distrontium stannate (P4₂/ncm, no. 138), Sn-site Au, sublattice concentration 1/4 by BLYP (remark: doubtful: the moment doesn't fit the electron count, so bands are partly filled on this k-mesh) => net spin moment of the cell 0.778 μB, largest spin moment on one atom 0.292 μB
FeRh2Al3 (P4/mmm), (110) surface, 6.2 Å film by HSE06 => density of states within about 0.2 eV of the Fermi level 0.252 states/eV per atom, spin polarisation near the Fermi level -25.36 %, largest spin moment on one atom 2.719 μB